Calculations on orthorhombic Ag2SrSnSe4 (I222) with r²SCAN+rVV10 yield a net magnetic moment μ of 0.0 μB per atom.

Calculations on orthorhombic GeSiCl4 (Amm2) with r²SCAN+rVV10 yield a net magnetic moment μ of 0.0 μB per atom.

Calculations on orthorhombic InTiTaN4 (Ima2) with DFT (r2SCAN) yield a net magnetic moment μ of 0.0 μB per atom.

Calculations on tetragonal AcAlSi (I4_1md) with DFT (r2SCAN) yield a net magnetic moment μ of 0.0 μB per atom.

With DFT (r2SCAN), we obtain for Ba3Ga2TiO8 (Pc) a net magnetic moment μ of 0.0 μB per atom.

With DFT (r2SCAN), we obtain for Li2SnGe (I4/mmm) a net magnetic moment μ of 0.0 μB per atom.

Calculations on trigonal SnTa2O6 (P-31m) with hybrid DFT (HSE06) yield a net magnetic moment μ of 0.0 μB per atom.

With DFT (r2SCAN), we obtain for Zr12IrSb3 (P1) a net magnetic moment μ of 0.0 μB per atom.

Calculations on hexagonal CsOs3O9 (P6/mmm) with DFT (r2SCAN) yield a net magnetic moment μ of 0.0 μB per atom.

Calculations on rock-salt TbAs with r²SCAN+rVV10 (remark: 4f moments left out) yield a net magnetic moment μ of 0.0 μB per atom.

With r²SCAN+rVV10, we obtain for rhombohedral Tb5O4I3Cl4 (R-3) (remark: 4f moments left out) a net magnetic moment μ of 0.0 μB per atom.

Calculations on CsLaSnSe4 (P21) with r²SCAN+rVV10 yield a net magnetic moment μ of 0.0 μB per atom.

With DFT (r2SCAN), we obtain for tetragonal LaRuSiH (P4/nmm) a net magnetic moment μ of 0.0 μB per atom.

Calculations on tetragonal LiRhH (P4/mmm) with vdW-DF-cx yield a net magnetic moment μ of 0.0 μB per atom.

Calculations on monoclinic LiSc(CN2)2 (C2/m) with r²SCAN+D4 yield a net magnetic moment μ of 0.0 μB per atom.

With hybrid DFT (HSE06), we obtain for orthorhombic SrZnAsP (Imm2) a net magnetic moment μ of 0.0 μB per atom.

Calculations on tetragonal OsHgZn2 (I4/mmm) with DFT (PBEsol) yield a net magnetic moment μ of 0.0 μB per atom.

With DFT (r2SCAN), we obtain for cubic Sr2LuSbO6 (Fm-3m) a net magnetic moment μ of 0.0 μB per atom.

With DFT (r2SCAN), we obtain for tetragonal MoTc2Ge (P4_2/mmc) a net magnetic moment μ of 0.0 μB per atom.

With DFT (r2SCAN), we obtain for tetragonal LuB4 (P4/mbm) a net magnetic moment μ of 0.0 μB per atom.

With r²SCAN+rVV10, we obtain for trigonal Y2TeI2 (P-3m1) a net magnetic moment μ of 0.0 μB per atom.

Calculations on monoclinic KNaAs2H4 (C2/c) with r²SCAN+rVV10 yield a net magnetic moment μ of 0.0 μB per atom.

Calculations on monoclinic W(NH3)O3 (Cm) with DFT (r2SCAN) yield a net magnetic moment μ of 0.0 μB per atom.

With r²SCAN+rVV10, we obtain for tetragonal CuInSiTe4 (I-4) a net magnetic moment μ of 0.0 μB per atom.